Simulation summary

| Crystal | Symmetry | Theory | Isotropic shear modulus μ (Hill approximation) [GPa] | Polycrystalline Young's modulus (Hill) [GPa] | Second-order elastic constant C11 [GPa] | Second-order elastic constant C12 [GPa] | Second-order elastic constant C13 [GPa] | Second-order elastic constant C33 [GPa] |
|---|---|---|---|---|---|---|---|---|
| MoCuAl4 | R-3m | PET-MAD-S 1.6 (machine-learned potential) | 25.99 | 71.90 | 116.2 | 89.52 | 98.23 | 126.3 |